According to GGA-PBEsol, Sb substituting for Ge (site 5 of 5) in SiGe5N8 [Pm] (1 in 10) has a lattice parameter a of 7.936 Å, a unit cell dimension b of 3.097 Å, a c-axis lattice parameter of 8.194 Å, a mean dopant-site bond length (CN = 4) of 2.049 Å and a change in cell volume per atom of 2.744 %.

According to GGA-PBEsol, aluminum replacing silicon (Al(Si)) in orthorhombic magnesium silicon nitride [Pna2₁] (doped with 25% aluminum) has a lattice parameter a of 5.388 Å, a unit cell dimension b of 6.502 Å, a c-axis lattice parameter of 5.010 Å, a mean dopant-site bond length (CN = 4) of 1.872 Å and a change in cell volume per atom of 2.925 %.

According to GGA-PBE, arsenic replacing sulfur (As(S)) (site 2 of 2) in Pb₄S₂SeTe [Cm] (doped with 12.5% arsenic) has a lattice parameter a of 14.56 Å, a unit cell dimension b of 4.377 Å and a mean dopant-site bond length (CN = 6) of 3.024 Å.

According to GGA-PBEsol, PtNiGeSi [Pmc21] has a lattice parameter a of 3.485 Å, a unit cell dimension b of 5.879 Å, a c-axis lattice parameter of 5.463 Å, a density ρ of 10.52 g/cc, an average distance from each atom to its closest neighbor of 2.367 Å and a minimum interatomic distance of 2.333 Å.